First-principles data

WC run on Ni in Fd-3m, under an applied pressure of 4.5 GPa finished: total magnetic moment per atom = 0.40 μB per atom; vs expt.: Ni (Fm-3m) at ambient pressure: saturation moment per atom 0.616 μB (near 0 K)